formula & space group & theory & B$_0$ [GPa] \\
\hline
Al$_2$NP & P3m1 & PET-OMAD-S (machine-learned potential) & 112 \\